Calculated properties

Au (gold) in #225, Au-site In at the (111) ISF | RPBE on rescaled r2SCAN geometries (VASP) (remark: not checked against measurements) | E_seg at the site nearest the fault plane, negative for binding -0.058 eV
bond scission of adsorbed MoOI2 that gives MoOI* and I* on molybdenum (110) | RPBE//rev-vdW-DF2 (remark: the top lies below the separated reactants or products) | energy barrier for the surface reaction from the adsorbed initial state -0.02 eV
amorphous Al2O3 with 7.2 OH per nm², reaction C2H3O2* + H* → AcOH at a full inhibitor layer of acetic acid (bound by AcOH + OH* → C2H3O2* + H2O; 5.4 per nm²), 1.11 nm² cell | optB88-vdW//r2SCAN+rVV10 (remark: r2SCAN+rVV10 missed its lab check on layers' densities and losses; an unconfirmed saddle; one patch of a glass that a learned potential made; the slab has a lower form) | activation barrier 1.64 eV
InGaZnO4 (amorphous, 6.9 surface OH per nm²), O atom (bonded to Mo, and to Zn of the surface) of intact adsorbed MoO2Cl2, adsorption density 0.86 nm⁻² | HSE06 ΔSCF on r2SCAN+rVV10 geometries (remark: not checked against measurements; one small patch, and a learned potential made the glass; the surface is metastable, as it has a lower form; partly dissociated, with a bond stretched by over 18%; at best metastable, as a reacted form is lower; a bond of the surface opens) | O 1s core-level shift (CLS) from the line of O bound to Mo in gas-phase MoO2Cl2 -2.50 eV
Si2ON2 (disilicon dinitride oxide) in #36, point defect Er_Si | r2SCAN with HSE06 band edges + a polaron self-interaction correction (remark: the host's gap may be too narrow; the carriers probably lie mostly on the host's atoms; this method missed its lab check; 4f levels left out) | E(0/1-) - E_VBM 1.52 eV | E_CBM - E(0/1-) 5.09 eV
cubic scandium sesquioxide, point defect H_i, charge -1, atom: Sc with 6 O at 2.07 to 2.26 Å and 1 H at 2.10 Å, 2.1 Å from the defect | HSE06 ΔSCF on r2SCAN geometries (remark: such values missed their lab check, which had only other elements) | Sc 2p BE shift referenced to the same crystallographic site in the pristine host -0.44 eV | Sc 2p XPS chemical shift vs. the mean of all scandium sites in the defect-free crystal -0.47 eV
gas-phase dissociative ionization e⁻ + InMe2(NiPr2) → InMe2 + NiPr2⁺ (rearranged) + 2 e⁻ | PBE0-D3(BJ)//ωB97X-D3(BJ) (remark: not checked against measurements) | thermochemical threshold E_th(0 K) 7.67 eV
isolated neutral Ni–Pd atom pair, lowest-lying state found, measured from the free-atom dissociation limit | scalar-relativistic ωB97M-V (remark: not checked against measurements) | energy relative to the separated atoms at R = 0.3 Å 8175.0 eV | energy relative to the separated atoms at R = 0.35 Å 5491.5 eV | energy relative to the separated atoms at R = 0.4 Å 3807.5 eV | energy relative to the separated atoms at R = 0.45 Å 2730.8 eV | energy relative to the separated atoms at R = 0.5 Å 2002.4 eV | energy relative to the separated atoms at R = 0.6 Å 1046.0 eV
amorphous SiO2 with 4.1 OH per nm², etch step (*O)SiF3 + HCl(g) + NH3(g) → *OH + NH3(g) + SiClF3(g) (HCl breaking the last Si-O back bond, with NH3 as the proton's relay; once the site has reacted with 2 HF), at the Si that starts bonded to F at 1.56, F at 1.57, F at 1.57 and O at 1.60 Å, whose 1.60 Å bond breaks, 1.45 nm² cell | r2SCAN+rVV10 (remark: one patch of a glass that a learned potential made; one site of one small amorphous model; the saddle covers only a later part of the step; the surface is metastable, as it has a lower form; charges from the smooth valence density) | net atomic charge of the reacting Si in the TS from Bader analysis 3.21 e | net atomic charge of the reacting O in the TS from Bader analysis -1.50 e | net atomic charge of the reacting Cl in the TS from Bader analysis -0.75 e | net atomic charge of the reacting N in the TS from Bader analysis -1.28 e
bond scission of adsorbed CH2C(C)CH2 that gives CH2C(C)CH* and H* on ruthenium (0001) | rev-vdW-DF2 (remark: this method missed its lab check) | energy barrier for the surface reaction from the adsorbed initial state 0.64 eV
Si(110) surface with all other sites capped by H, loss peak (mostly the symmetric Si-H stretch of SiH2 bonded to C and Si) in the infrared difference spectrum (after less before, reacting groups only, field normal to the surface, 20 cm-1 line width) of the step SiH2CH3* → SiH* + CH4(g) (at two bonded surface atoms (Si-SiH2CH3 and Si-H)), cell area 1.3 nm² | r2SCAN+rVV10 (remark: the product may have lower forms) | harmonic normal-mode frequency 2199 cm^-1
O2 dissociation (O2* → 2 O*) on Rh(111) with 2.0 preadsorbed CH2CHCH2 per nm², surface cell area 1.01 nm² | rev-vdW-DF2 (remark: not checked against measurements) | reaction energy E_rxn, non-interacting separate adsorbates -2.67 eV
AbA-BcB-stacked bilayer of Janus WSSe (S-W-Se, bottom to top) on WSe2, stacking order: bottom → top, anions: uppercase, in-plane lattices: strained to match | rev-vdW-DF2 (remark: not checked against measurements) | valence band maximum with respect to the top-surface vacuum level -4.702 eV | vacuum-aligned CBM (top-side vacuum reference) -3.690 eV
gas-phase dissociation AsMe2(SMe) → AsMe2 + SMe | B2GP-PLYP-D3(BJ)//ωB97X-D3(BJ) (remark: not checked against measurements) | bond dissociation energy (BDE) at 0 K 2.59 eV
a rearranged form of amorphous HfO2 with F, after adsorbing 3.3 HF per nm², 1.20 nm² cell | r2SCAN+rVV10 (remark: a rebuilt layer, which a real surface needn't reach; one patch of a glass that a learned potential made) | initial mean Bader charge of surface Hf later bonded to 3 added F 2.74 e | mean Bader charge of surface Hf bonded to 3 added F, after modification 2.82 e | mean bond length before surface modification of the Hf–F and Hf–O backbonds that stay unbroken (surface Hf that binds 3 of the added F atoms) 2.054 angstrom | average intact back-bond distance to F and O on the modified surface, for surface Hf coordinated by 3 added F 2.098 angstrom
TiN(111) + 1 ML O (next-layer N sites) + 1/3 ML H (on O), reaction O-H* + MoO2Br2 → O-MoO2Br* + HBr, 0.93 nm² supercell | RPBE//r2SCAN+rVV10 (remark: not checked against measurements; a structure isn't fully relaxed) | energy of the adsorbed products relative to the separated reactants 0.49 eV | reaction energy from the separated reactants to the separated products 0.47 eV | energy cost of desorbing the volatile by-product -0.01 eV
BaGe3 in #194, r2SCAN-relaxed structure | PBEsol + Boltzmann transport with a constant mean free path (remark: not checked against measurements) | transverse orbital magnetoresistance Δρ/ρ at Bλ = 100 T nm (averaged over three axes) 1.7 % | transverse orbital magnetoresistance Δρ/ρ at Bλ = 1000 T nm (averaged over three axes) 35 % | ordinary (orbital) longitudinal magnetoresistance averaged over three axes at a field–mean-free-path product of 100 T nm 0.82 % | ordinary (orbital) longitudinal magnetoresistance averaged over three axes at a field–mean-free-path product of 1000 T nm 15 %
cluster of 6 Mo atoms on a MoSe2 monolayer, lowest-energy non-flat-lying structure | r2SCAN+rVV10 | minimum Mo-Mo interatomic distance in the cluster 2.36 angstrom | nearest-neighbour distance to surface Se 2.44 angstrom | net Bader charge of the cluster 1.24 e | Hirshfeld net spin population N↑ − N↓ of the cluster 0.0 μ_B | adhesion energy relative to the free cluster frozen in its supported geometry (positive = bound) 5.31 eV
amorphous Ga-Zn-O with Ga:Zn = 5:1, Ga atom (neighbours O at 1.82, 1.84, 1.86 and 1.89 Å; nearest metal Ga at 2.84 Å; 2.54 Å from the defect) at interstitial H (charge 0; as H on metal; nearest metals Ga at 2.0 Å, Ga at 2.1 Å, Ga at 2.3 Å, Ga at 2.5 Å and Ga at 3.0 Å) | r2SCAN (remark: a learned potential made the glass; this form is never the stable one in HSE06) | spin-up minus spin-down s-electron count in the atomic PAW sphere -0.002 electrons | atomic p spin population (PAW sphere) -0.004 electrons | local d spin magnetization in the PAW sphere -0.001 electrons
w-aluminium nitride, Si_Al–N_i, ground-state structure at each charge state q | HSE06 (remark: the pair may not be bound; not checked against measurements) | V_rel (q = +2, E_F = VBM) 9.2 Å3 | Ω_rel for q = +2 with E_F at the conduction-band minimum 23.2 Å3 | sensitivity of the defect formation energy to biaxial tensile strain in the (001) plane, charge state +2, electron chemical potential at the VBM -27 meV/% | lowest slope of formation energy vs. tensile strain among defect orientations, uniaxial stress along [100], charge +2, Fermi level at the valence band maximum -43 meV/% | upper limit over orientations of the formation energy vs. tensile strain slope, uniaxial stress along [100], charge +2, Fermi energy at the valence band edge 57 meV/%
surface dissociation step AlH2Cl* + * → AlHCl* + H* on Al/Rh-terminated RhAl(110) | harmonic transition-state theory on r2SCAN+rVV10//rev-vdW-DF2 (remark: the same calculation in rev-vdW-DF2 missed its lab check on barriers; a bond is so stretched that an adsorbate may be little more than its pieces; an earlier saddle may be higher) | 300 °C reverse rate constant per site at unit coverages, log10(k/s⁻¹) 11.9
transition state of the gas-phase ligand exchange Rh(CH2CHCH2)3 + SiH3N(CH3)2 → Rh(CH2CHCH2)2(N(CH3)2) + SiH3CH2CHCH2, singlet pathway, elementary step 1 of 2 | ωB97X-D3(BJ) | imaginary frequency magnitude 237 cm^-1 | Hirshfeld group charge Q of the atoms originating from the first reactant 0.16 e
the gas-phase dissociative ionization e⁻ + Cu(NH3) → Cu + NH3⁺ + 2 e⁻ | B2GP-PLYP-D3(BJ)//ωB97X-D3(BJ) (remark: not checked against measurements) | thermochemical threshold E_th(0 K) 10.57 eV
lone Co adatom on a coherently strained 2 ML Co overlayer on Cu(100) | transition-state theory on r2SCAN+rVV10 with PBEsol's prefactor (remark: not checked against measurements; the added element's arrangement is assumed; the prefactor is assumed, and may be tenfold off) | Γ_ex per path for adatom exchange with a surface atom at 25 °C 5e-10 s⁻¹ | Γ_ex per path for adatom exchange with a surface atom at 100 °C 1.2e-05 s⁻¹ | Γ_ex per path for adatom exchange with a surface atom at 250 °C 1.3 s⁻¹ | Γ_ex per path for adatom exchange with a surface atom at 400 °C 760 s⁻¹
Si0.5Ge0.5(100)-(2×1), with one H on each dimer atom versus amorphous SiO2 with 4.1 OH per nm², initial uptake of Si2H6 with no inhibitor, precursor partial pressure 10 Pa | transition-state theory on rev-vdW-DF2//r2SCAN+rVV10 (no better than guessing on published processes) (remark: this method missed its lab check on sticking probabilities; first steps on ideal surfaces, not a film's selectivity; one patch of a glass that a learned potential made; the slab has a lower form; this approach missed its lab check on selectivity) | log10 of the uptake rate on H-terminated SiGe over that on SiO2 (400 °C) -2.6 | log10 of the uptake rate on H-terminated SiGe over that on SiO2 (500 °C) -2.1 | log10 of the uptake rate on H-terminated SiGe over that on SiO2 (600 °C) -1.7
GaN(0001), with NH2 on three in four of the top Ga atoms and NH3 on the rest, band of the torsion of NH2 bonded to Ga (the 4th highest in wavenumber of 4 such; 2 modes per cell), 1.0 nm² cell | r2SCAN+rVV10 (remark: not checked against measurements; the slab has an unscreened polarization field; less sure, as it couples to atoms that were held) | infrared band strength per cell for out-of-plane polarisation 0.0 km/mol
rutile titanium(IV) oxide, H_i–H_i, charge 0, spin 1, about C1 symmetry, nucleus: O with 3 Ti at 1.89 to 2.04 Å and 1 H at 2.02 Å, 5.73 Å from the atom with the most spin | PBEsol on HSE06 geometries | isotropic hyperfine parameter a for ¹⁷O 1.84 MHz | A_dip(¹⁷O) (A∥ = A_iso + 2A_dip) -0.90 MHz | ¹⁷O C_Q -1.12 MHz | net spin within the atom's Voronoi cell 0.011 electrons
cyclo[CH(SiH3)CHCHCHCH] adsorbed on Si-terminated C49-TiSi2(021) (axes a < c < b) | detailed balance with unit sticking on optB88-vdW//rev-vdW-DF2 (remark: the same calculation in rev-vdW-DF2 missed its lab check on binding energies) | log10 of the desorption rate constant in s⁻¹ at 200 °C 4.6 | log10 of the desorption rate constant in s⁻¹ at 300 °C 7.5 | log10 of the desorption rate constant in s⁻¹ at 400 °C 9.4
reaction Ta(Cp)* + H* → Ta* + CpH* on Si-terminated TaSi2(10-12) | rev-vdW-DF2 (remark: this method puts whole depositions too far uphill) | reaction energy E_rxn, non-interacting separate adsorbates 2.39 eV
one Au atom on free-standing graphene with a four-atom vacancy (one C plus its three nearest neighbours removed) whose 6 rim atoms each carry one H | RPBE on r2SCAN+rVV10 geometries (remark: not checked against measurements; the highest hop lies on one face, not in the crossing) | trans-sheet penetration energy barrier measured from the as-landed position 1.45 eV
H-type WSe2/MoSe2 heterobilayer with AbA/CbC stacking (bottom/top), stacking order: bottom → top, anions: uppercase, in-plane lattices: strained to match | rev-vdW-DF2 (remark: not checked against measurements) | valence band maximum with respect to the top-surface vacuum level -5.358 eV | vacuum-aligned CBM (top-side vacuum reference) -4.056 eV
the gas-phase dissociation InMe2(tBu)⁻ → InMe2⁻ + tBu | ωB97M-V//ωB97X-D3(BJ) (remark: not checked against measurements) | E_diss at 0 K 1.38 eV